Calculations on the reaction chd* → cyclo[CH2CHCHCHCHCH]* + H* on Mo(110) precovered with 2.9 (CH3)3CN per nm² (1.75 nm² cell, chd: 1,3-cyclohexadiene) with RPBE//rev-vdW-DF2 (remark: any barrier to entering the layer is left out) yield a TS energy vs. gas-phase reactant of 1.70 eV.
With r2SCAN ΔSCF on r2SCAN+rVV10 geometries, we obtain for a C atom (in C5H7CuO2; bonded to O and 2 C; one of 2 alike) of the adsorbed product of the step Cu(acac)2 → Cu(acac)* + acac* on clean Rh(111) (areal coverage of 1.01 per square nanometer) (remark: not checked against measurements; the product may have lower forms) a shift in C 1s core ionisation energy (binding energy plus adsorbate-free surface work function) relative to carbon attached to 4 H in CH4 gas of 0.24 eV, a carbon 1s chemical shift (initial-state part, relative to carbon bonded to 4 H in CH4 vapour, after adding the work function of the surface without adsorbates) of 4.50 eV and a final-state (FS) term of the C 1s CLS (ref. C bound to 4 H in CH4 gas, adsorbate-free surface WF added) of -4.26 eV.
With r2SCAN, we obtain for a Ga atom (bonded to 4 O; 3.74 Å from the defect) at an O vacancy (charge +2; the missing O was bonded to 3 Ga; nearest metals Ga at 2.4 Å, Ga at 2.7 Å, Ga at 2.8 Å, Ga at 3.0 Å and Ga at 3.0 Å) in Ga2O3 in the amorphous state (remark: not checked against measurements; a learned potential made the glass; without the cell's charged background, about 0.2 eV higher per unit of positive charge; with the core hole its sign may differ) an initial-state Ga 1s core-level shift (CLS) from the mean Ga binding energy in the defect-free film of 0.04 eV and an initial-state Ga 1s core-level binding energy shift relative to the same atom in the defect-free structure of 0.38 eV.
With r2SCAN-D4//ωB97X-D3(BJ), we obtain for the gas-phase ion-pair formation e⁻ + Sn(iPr)(NMe2)2 → Sn(iPr)(NMe2)⁻ + NMe2⁺ (rearranged) + e⁻ (remark: not checked against measurements) a 0 K thermochemical threshold energy of 6.42 eV.